First-principles data

Mn_3 cluster on the bare buckled-dimer Ge(100) surface in its p(2×2) cell, lowest energy found, reactions with the surface allowed
functional: r²SCAN+rVV10
remark: may include a change of the surface itself; an atom lies within the surface; it reacts with the surface, and a lower structure may well be missing
minimum intra-cluster Mn-Mn bond length: 2.86 Å
shortest adsorbate–Ge(surface) distance: 2.51 Å
Σq_Bader over the cluster atoms: 2.17 e
μ_spin(cluster), Hirshfeld: 4.5 μB
adhesion energy from a single-point free-cluster reference at the supported geometry (positive if bound): 7.21 eV

amorphous InGaZnO4 quenched at 3 K/ps, In atom (bonded to 5 O; 3.40 Å from the defect) at interstitial H (charge -1; as H on metal; nearest metals Zn at 1.6 Å, Ga at 2.0 Å, Zn at 2.2 Å, Zn at 2.8 Å and Ga at 2.9 Å)
functional: r²SCAN
remark: not checked against measurements; a learned potential made the glass; usually not the lowest form at this charge; without the cell's charged background, about 0.2 eV higher per unit of positive charge; with the core hole its sign may differ
initial-state In 1s core-level binding energy shift relative to the In average in the defect-free film: 0.35 eV
In 1s BE shift (initial state only, same atom, defective minus pristine): 0.12 eV

bare Ru(0001), reaction Ru(tmm)(CO)3 → C7H5O3Ru* + H* (by C-H scission; Ru(tmm)(CO)3 = tricarbonyl(trimethylenemethane)ruthenium) at a full inhibitor layer of 3-hexyne (bound by hexyne → C6H9* + ½ H2; 3.2 per nm²), 1.57 nm² cell, gas at 10 Pa
functional: transition-state theory on optB88-vdW//r²SCAN+rVV10
remark: not checked against measurements; the inhibitors move aside, over an unknown barrier; with estimated vibrations
Arrhenius activation energy of the reaction from the adsorbed state at 250 °C: 1.98 eV
log k (base 10, k in s⁻¹) for the surface reaction from the adsorbed state at 250 °C: -6.7
log10(k_rev/s⁻¹) at 250 °C: 4.2
log10 of the reaction probability per impingement at T = 250 °C: -20.3

SiGe (F-43m) with Sn on 3.12% of the Si sites (7.3×10²⁰ cm⁻³), ordered alloy, periodic array of neutral dopants, at the undoped r2SCAN lattice, no spin-orbit coupling
functional: LAK on r²SCAN geometries
remark: not checked against measurements
free carriers per dopant in the host bands: 0.00

a-In-Ga-Zn-O (In:Ga:Zn = 1:1:4) containing an H_i defect, structure 1, 156 atoms per cell
functional: HSE06 (relaxed in HSE06)
remark: a learned potential made the glass; the activation energy is too high, to judge by measurements
minimax barrier for long-range diffusion starting at the lowest-energy site, charge state +1: 1.19 eV

the reactant complex of the gas-phase protolysis WH2Cp2 + HCl → WH2CpCl + CpH, singlet
functional: r²SCAN-D4//ωB97X-D3(BJ)
remark: not checked against measurements
enthalpy change from the free reactants at 298 K: -37.5 kJ/mol

Ni2In-type AlZr2
functional: r²SCAN + Boltzmann transport with electron-phonon scattering
remark: this method missed its lab check on Hall coefficients for a constant mean free path
295 K ordinary Hall coeff. (low field, B along a, − for electrons, + for holes): 0.617 ×10⁻¹⁰ m³/C
ordinary weak-field Hall coefficient at 295 K with the field along the c axis (negative for electron-like carriers): 5.29 ×10⁻¹⁰ m³/C
ordinary Hall effect (OHE) coefficient averaged over orientations at 295 K (weak field, negative for electrons): 2.17 ×10⁻¹⁰ m³/C
lattice-scattering-limited Hall mobility at 295 K based on averages over directions: 3.8 cm2/V·s

a-In-Zn-O (cation ratio In:Zn = 1:1), O atom (bonded to 1 In and 3 Zn; 2.85 Å from the defect) at an O vacancy (charge 0; the missing O was bonded to 2 In and 2 Zn; nearest metals Zn at 1.6 Å, In at 2.0 Å, Zn at 2.1 Å, In at 2.3 Å and Zn at 3.4 Å)
functional: HSE06 on r²SCAN geometries
remark: such values missed their lab check; a learned potential made the glass; it may ionize in a larger cell
¹⁷O C_Q: 3.58 MHz

Si(100)-(2×1), with one H on each dimer atom, Si atom (in Cl3Si; bonded to 3 Cl, and to Si of the surface) of the adsorbed product of the step Si-H* + SiCl4 → Si-SiCl3* + HCl, coverage 0.85 per nm²
functional: PBEsol ΔSCF on r²SCAN+rVV10 geometries
remark: not checked against measurements; the product may have lower forms
Si 2p3/2 BE shift from Si with 4 bonded Cl neighbors in SiCl4 vapor: -3.13 eV

a-SiC:H with 42 at.% H (modeled as Si40C44H60), reaction Si-H + H2O → Si-OH + H2 of one molecule with one Si-H bond, at one 1.48 Å bond picked as typical, with the attacked Si bonded to H at 1.48, C at 1.87, C at 1.89 and C at 1.90 Å, and the leaving H to 1 Si, in the product
functional: r²SCAN+rVV10
remark: the glass is a bond-switching model
net Bader charge of the silicon atom under attack: 2.88 e
Bader charge on the O atom of the molecule: -1.46 e

polar Pca2₁ HfO2 containing Y on 6.25% of cation sites together with compensating O-site vacancies on 1.56% of O sites, (001) film with ε_xx = ε_yy = 0% in the film plane, one quasirandom Hf30Y2O63 supercell, monodomain, index 1 for the long axis, index 3 for the polarization direction relative to fluorite
functional: r²SCAN
remark: not checked against measurements
piezoelectric stress constant e33: -1.21 C/m2
piezoelectric stress constant e31: -1.60 C/m2
piezoelectric stress constant e32: -1.38 C/m2
piezoelectric stress constant e15: -0.26 C/m2
piezoelectric stress constant e24: 0.59 C/m2

SiI3N(CH3)2(ads) on hex. MoSi2(10-11) (Si-term.)
functional: rev-vdW-DF2
vibrational zero-point energy change accompanying adsorption: 0.02 eV
net QTAIM charge on the adsorbate: 0.04 e
work function change upon adsorption at one adsorbate per 1.07 nm²: -0.35 eV
wavenumber of the stiffest harmonic adsorbate mode: 3027 cm⁻¹

bixbyite In2O3, defect pair of N on the O site and N on the O site (N_O–N_O), minimum-energy configuration at every charge state
functional: DD-r²SCAN
remark: the supercell may bias an open shell's anisotropy; not checked against measurements
(dE_f/dε_∥)_min over orientations, (001) biaxial strain, tension positive, q = +2, E_F = E_VBM: -147 meV/%
biaxial strain coefficient of the defect formation energy ((001) plane, tensile positive), highest value over all orientations, charge state +2, Fermi energy at the valence-band edge: 26 meV/%
minimum ∂E_form/∂ε over orientations, uniaxial tension along [110] with lateral relaxation, charge state +2, Fermi level at E_v: -51 meV/%
upper limit over orientations of the formation energy vs. tensile strain slope, uniaxial stress along [110], charge +2, Fermi energy at the valence band edge: 41 meV/%

hydroxylated α-Al2O3(0001) surface (15.3 bridging OH nm⁻²), reaction O-H* + O-AlMeCl* → (O)2AlCl* + CH4 (later ligand exchange; following O-H* + AlMe2Cl → O-AlMeCl* + CH4; the grafted Al is bonded to one O and two OH of the surface), 1.37 nm² supercell
functional: HSE06-D3(BJ)//r²SCAN+rVV10
remark: r2SCAN+rVV10 missed its lab check on barriers
E_act: 0.60 eV
reverse barrier from the adsorbed products: 2.07 eV

electron-impact fragmentation of CaCl2 gas into the cation CaCl⁺ and the atomic anion Cl⁻
functional: CCSD(T)//ωB97X-D3(BJ)
remark: not checked against measurements
thermochemical threshold E_th(0 K): 7.46 eV

hexagonal Co [P63/mmc], randomly distributed C interstitials, concentration of 12.0 per 100 lattice sites, magnetic moments initialized parallel
functional: GGA-PBEsol
mean absolute local magnetic moment: 1.22 μB
largest local magnetic moment magnitude: 1.76 μB

ZnSe [F-43m], coherent twin boundary on (111), a rotation twin, under 2% tensile biaxial strain in the plane, repeated every 36 Å
functional: r²SCAN
remark: not checked against measurements
calculated band gap of the perfect crystal: 1.638 eV

the aqueous reaction H2O2 + Si(OH)(GeH3)(SiH3)2 → H2O + Si(OH)(SiH3)2(OGeH3), undissociated molecules at 1 mol/L in pure water, no explicit solvent
functional: PBE0-D3(BJ)/SMD//B3LYP-D4
remark: checked against only a few measurements
reaction Gibbs energy Δ_rG at 25 °C: -422.0 kJ/mol

anatase TiO2 [I41/amd], B on O's site
functional: DD-RSH-CAM
remark: an unsure finite-size correction
emission linewidth at room temperature for hole capture by the +4 charge state: 0.74 eV

amorphous 4:2:3 indium-gallium-zinc oxide, O atom (bonded to 1 In and 2 Ga; 3.24 Å from the defect) at interstitial H (charge -1; as H on metal; nearest metals Zn at 1.8 Å, In at 1.9 Å, Zn at 3.0 Å, Zn at 3.1 Å and In at 3.2 Å)
functional: r²SCAN
remark: such values missed their lab check; a learned potential made the glass; usually not the lowest form at this charge
¹⁷O C_Q: 5.07 MHz
EFG asymmetry parameter η: 0.24

Ge in place of one Mo atom 4.4 Å below the Mo(110) surface
functional: r²SCAN+rVV10 on rescaled rev-vdW-DF2 geometries
remark: the same calculation in rev-vdW-DF2 missed its lab check on pure metals
energy to replace one molybdenum atom with germanium using the elemental solids as reservoirs: 0.00 eV

wurtzite ZnO [P63mc], Cr on Zn's site, charge +2, spin 1, about C3v symmetry, nucleus: Cr with 4 O at 1.78 to 1.79 Å, part of the defect and with the most spin
functional: DD-PBE0 on HSE06 geometries
remark: not checked against measurements
nuclear quadrupole coupling e²qQ/h of ⁵³Cr: -0.32 MHz

gas-phase reaction WCl3 → WCl2 + Cl
functional: rev-vdW-DF2//PBE0-D3(BJ)
remark: a ground state's spin is unsure
enthalpy of reaction at 298 K: 444.1 kJ/mol

the aqueous cleavage of the Sn-O bond of Sn(OH)3-OSi(OH)3 (a cluster model of a silicate of Sn) by H2O2 (keeping its O-O bond), 3 further explicit waters, etchant at 1 mol/L, a path on which the metal first binds the new group
functional: ωB97M-V/SMD//B3LYP-D4
remark: this method missed its lab check; includes the metal's uptake of water; the metal may hold too few waters; forms with a further bridge, which can be much lower, were left out
E_el(product complex) − E_el(separated reactants): -76.7 kJ/mol